Computed values

With HSE06 hybrid DFT, we obtain for fluorine in an interstitial position neighboring vanadium replacing silicon in 4H-silicon carbide (space group P63mc) (4H polytype, charge -2, spin 1, on the hexagonal site of Si, about Cs symmetry, nucleus: C with 3 Si at 1.81 to 1.88 Å and 1 V at 2.08 Å, 2.08 Å from the atom with the most spin, mean of 3 alike) an A(¹³C) principal value (smallest in magnitude) of -11.8 MHz, a ¹³C hyperfine tensor eigenvalue with the second-largest absolute value of -12.0 MHz, a largest-magnitude principal value of the ¹³C hyperfine tensor of -12.4 MHz and a core spin-polarisation contribution to the ¹³C Fermi contact term of 2.20 MHz.

Calculations on Zr on C's site in C (space group Fd-3m) (charge -1, spin 1/2, about D2d symmetry, nucleus: C with 4 C at 1.49 to 1.57 Å, 2.58 Å from the atom with the most spin, mean of 4 alike) with HSE06 hybrid DFT yield an A(¹³C) principal value (smallest in magnitude) of -0.99 MHz, a ¹³C hyperfine tensor eigenvalue with the second-largest absolute value of -2.36 MHz, a largest-magnitude principal value of the ¹³C hyperfine tensor of -3.30 MHz and a core spin-polarisation contribution to the ¹³C Fermi contact term of -0.10 MHz.